DFT results

Mn2FeCl6 (C2/m)
functional: a test of r2SCAN+U+rVV10's magnetic order (no splitting calculated)
mean altermagnetic spin-splitting energy calculated with the HSE06 hybrid functional: 0.000 eV

Sr2MnTcO6 (Fm-3m)
functional: r²SCAN
ρ: 6.05 g/cc
energy of cohesion: 5.52 eV atom⁻¹
DOS(E_F): 0.161 per eV per atom